Task: estimate the DFT-PBEsol result for K2TlScBr6 in Fm-3m (at 8 GPa).
Answer: a 10.53 Å, theoretical density 4.585 g/cm3 and ⟨d<sub>NN</sub>⟩ 2.768 Å

Task: estimate the DFT-PBEsol result for CoCuAl<sub>2</sub> in #123 (at 6 GPa).
Answer: a 2.824 Å, length of lattice vector c 5.842 Å, theoretical density 6.289 g/cm3, ⟨d<sub>NN</sub>⟩ 2.450 Å and mean distance between the copper site and the 8 closest atoms 2.524 Å

Q: What does DFT-PBEsol give for Ba<sub>2</sub>ZrTiO<sub>6</sub> in #99 (-1.5% biaxial strain in the (001) plane)?
A: The a is 5.648 Å, the length of lattice vector c is 4.220 Å, the theoretical density is 6.288 g/cm3, the ⟨d<sub>NN</sub>⟩ is 2.118 Å, the shortest Zr–neighbor distance in the first coordination shell is 2.065 Å and the longest Zr bond length in the first coordination shell is 2.144 Å.

Q: What does rev-vdW-DF2 give for V2WMoTe8 in Pmm2?
A: The a is 3.561 Å, the b lattice parameter is 13.58 Å, the length of lattice vector c is 6.176 Å, the theoretical density is 7.798 g/cm3, the ⟨d<sub>NN</sub>⟩ is 2.693 Å and the shortest Te–neighbor distance in the first coordination shell is 2.680 Å.

Q: What does DFT-r2SCAN give for Pb<sub>2</sub>ZrSnO<sub>6</sub> in #123 (at 4 GPa)?
A: The a is 4.103 Å, the length of lattice vector c is 8.138 Å, the theoretical density is 8.729 g/cm3, the ⟨d<sub>NN</sub>⟩ is 2.200 Å, the shortest Pb–neighbor distance in the first coordination shell is 2.866 Å and the longest Pb bond length in the first coordination shell is 2.913 Å.

Task: estimate the DFT (LDA) result for GeSi<sub>5</sub>N<sub>8</sub> in #6 (-1.6% biaxial strain in the (010) plane).
Answer: a 7.517 Å, b lattice parameter 2.947 Å, length of lattice vector c 7.540 Å, theoretical density 3.724 g/cm3, ⟨d<sub>NN</sub>⟩ 1.717 Å and shortest N–neighbor distance in the first coordination shell 1.698 Å

Q: What does DFT-r2SCAN give for Sn2GeSi7 in R3m (-3% biaxial strain in the (0001) plane)?
A: The a is 3.899 Å, the length of lattice vector c is 50.10 Å, the theoretical density is 3.826 g/cm3, the ⟨d<sub>NN</sub>⟩ is 2.379 Å, the shortest Ge–neighbor distance in the first coordination shell is 2.390 Å and the longest Ge bond length in the first coordination shell is 2.634 Å.

Q: What does DFT-PBEsol give for PtPdSe<sub>2</sub>S<sub>2</sub> in #14 (+1.6% biaxial strain in the (001) plane)?
A: The a is 5.760 Å, the b lattice parameter is 8.126 Å, the length of lattice vector c is 5.511 Å, the theoretical density is 6.741 g/cm3, the ⟨d<sub>NN</sub>⟩ is 2.292 Å and the shortest Pd–neighbor distance in the first coordination shell is 2.349 Å.

Task: estimate the DFT (LDA) result for HfVTiO<sub>6</sub> in #156 (at 10 GPa).
Answer: a 3.384 Å, length of lattice vector c 8.105 Å, theoretical density 7.709 g/cm3, ⟨d<sub>NN</sub>⟩ 2.000 Å, shortest V–neighbor distance in the first coordination shell 1.912 Å and longest V bond length in the first coordination shell 2.036 Å

Task: estimate the DFT-PBEsol result for Ag<sub>3</sub>Cd<sub>3</sub>Sn<sub>2</sub> in #25.
Answer: a 4.615 Å, b lattice parameter 5.952 Å, length of lattice vector c 6.017 Å, theoretical density 9.025 g/cm3 and ⟨d<sub>NN</sub>⟩ 2.902 Å

Task: estimate the DFT-PBE result for Ca<sub>3</sub>BiVO<sub>7</sub> in #107.
Answer: a 4.138 Å, length of lattice vector c 20.19 Å, theoretical density 4.729 g/cm3 and ⟨d<sub>NN</sub>⟩ 2.079 Å

Q: What does DFT-PBE give for K in Im-3m (remark: doubtful)?
A: The a is 5.237 Å and the ⟨d<sub>NN</sub>⟩ is 4.536 Å.
Experiment gives it a = 5.225 Å (bcc, low temperature, samples possibly strained).

Task: estimate the DFT-PBEsol result for Li3MoF6 in Fm-3m (at 15 GPa).
Answer: a 7.454 Å, theoretical density 3.701 g/cm3 and ⟨d<sub>NN</sub>⟩ 1.959 Å

Q: What does DFT-PBE give for TbIrSi<sub>2</sub> in #71 (-1% uniaxial strain along [100])?
A: The a is 4.165 Å, the b lattice parameter is 8.633 Å, the length of lattice vector c is 15.84 Å, the theoretical density is 9.498 g/cm3, the ⟨d<sub>NN</sub>⟩ is 2.546 Å and the shortest Si–neighbor distance in the first coordination shell is 2.372 Å.

Task: estimate the DFT-PBE result for Pd<sub>6</sub>Ge<sub>2</sub>Si in #189 (+1.2% biaxial strain in the (0001) plane).
Answer: a 6.778 Å, length of lattice vector c 3.426 Å, theoretical density 9.890 g/cm3, ⟨d<sub>NN</sub>⟩ 2.537 Å, shortest Si–neighbor distance in the first coordination shell 2.454 Å and longest Si bond length in the first coordination shell 2.642 Å

Task: estimate the DFT-PBEsol result for MnCoGeSi in #4.
Answer: a 4.537 Å, length of lattice vector c 4.543 Å, theoretical density 7.668 g/cm3, ⟨d<sub>NN</sub>⟩ 2.323 Å and conventional unit cell angle β 90.72 °